{"compound": "Co5 Ni1 Ti4", "space_group": "P4/mmm", "method": "DFT-r2SCAN", "magnetic moment per atom [μ_B/atom]": 0.34}
{"compound": "Cl8 Cs1 Np1 Rb2", "space_group": "P2/m", "method": "r2SCAN+rVV10", "magnetic moment per atom [μ_B/atom]": 0.28}